DFT results

When tetragonal LiMg2InTe4 in #121 is calculated with r2SCAN+rVV10, the electron mass (in the ab plane) is 0.53 m_e and the electron mass (along c) is 0.72 m_e.
We ran r2SCAN+rVV10 on C14H19CrNO2S2 in P-1 and found that its electron mass (at 22° from [110]) is 5.4 m_e, its electron mass (at 9° from [1−10]) is 17 m_e and its electron mass (at 6° from the normal to the ab plane) is 21 m_e.
We ran DFT-r2SCAN on BaCaAuN in Cmcm and found that its electron mass (along a) is 0.24 m_e, its electron mass (along c) is 0.80 m_e and its electron mass (along b) is 1.8 m_e.
When monoclinic KNa2Ag2Br5 in #12 is calculated with r2SCAN+rVV10, the electron mass (along b) is 0.30 m_e, the electron mass (at 9° from c) is 0.32 m_e and the electron mass (at 9° from the normal to the bc plane) is 0.34 m_e.
When CsNCl in P21/c is calculated with r2SCAN+rVV10, the electron mass (along c) is 6.1 m_e and the electron mass (along b) is 23 m_e.
We ran r2SCAN+U on monoclinic Cr2(PO4)I in #14 and found that its electron mass (at 14° from the normal to the ab plane) is 2.3 m_e.
When trigonal La6Al2GeS14 in #143 is calculated with DFT-r2SCAN, the electron mass (in the ab plane) is 6.2 m_e and the electron mass (along c) is 1.1 m_e.
We ran r2SCAN+rVV10 on monoclinic Cs3Bi2NpSe6 in #12 and found that its electron mass (at 5° from a) is 0.42 m_e, its electron mass (along b) is 0.49 m_e and its electron mass (at 5° from the normal to the ab plane) is 4.6 m_e.
We ran DFT-r2SCAN on orthorhombic MgInGaO4 in #74 and found that its electron mass (along a) is 0.27 m_e, its electron mass (along c) is 0.27 m_e and its electron mass (along b) is 0.28 m_e.
We ran r2SCAN+rVV10 on monoclinic Rb3PrPm2S6 in #12 and found that its electron mass (along a) is 0.50 m_e, its electron mass (along b) is 0.50 m_e and its electron mass (normal to the ab plane) is 0.71 m_e.
When monoclinic Rb3DyBi2Te6 in #12 is calculated with r2SCAN+rVV10, the electron mass (along a) is 0.30 m_e, the electron mass (along b) is 0.31 m_e and the electron mass (normal to the ab plane) is 7.1 m_e.
We ran r2SCAN+rVV10 on triclinic Sm3CBr5 in #2 and found that its electron mass (at 8° from a) is 0.81 m_e, its electron mass (at 8° from b) is 3.2 m_e and its electron mass (at 3° from the normal to the ab plane) is 12 m_e.